Calculated properties

Q: What does r2SCAN+SOC give for the (001) Ba4AgGe surface in C2/c, monoclinic (9.2 Å thick)?
A: The work function is 2.25 eV.

Q: What does PET-OMat-S+D3(BJ) (machine-learned potential) give for MgHgZnS3 in Imm2, orthorhombic?
A: The lowest optical phonon at the zone centre (negative if imaginary) is 35.85 cm⁻¹.

Task: estimate the MS-PBEl result for the Sb_Te defect (site 4 of 5) in ordered HfPtSe1.5Te2.5 in Cm, monoclinic (20% Sb doping).
Answer: density of states within about 0.4 eV of the Fermi level 0.261 states/eV per atom

Task: estimate the PET-MAD-S 1.6+D3(BJ) (machine-learned potential) result for ordered In0.25Ga0.75VO4 in C2, monoclinic.
Answer: highest zone-centre vibration of the computed cell 830.8 cm⁻¹ and energy of mixing from InVO4 and GaVO4 in the P2/c structure 12.05 meV/atom

Q: What does HSE06 give for the (010) Ti3Mo2Pt surface in Cmmm, orthorhombic (19.9 Å thick)?
A: The density of states within about 0.2 eV of the Fermi level is 0.696 states/eV per atom.

Q: What does HSE06 give for the (010) FeCo3Pd3 surface in Imm2, orthorhombic (5.3 Å thick) (remark: doubtful: the run may have ended in a false, metastable or unconverged electronic or spin state)?
A: The work function is 4.36 eV.

Task: estimate the r2SCAN+rVV10 result for the neutral Ga_In defect (site 3 of 3) in ordered Sc0.375In0.375Ga0.25N in Cm, monoclinic (48-site supercell, all Δμ = 0 relative to the elemental phases).
Answer: defect formation energy -0.53 eV

Q: What does PBEsol give for the Al_As defect in La4BiAs2 in P21/m, monoclinic (substituted fraction x = 1/8)?
A: The substitution energy is 3.36 eV.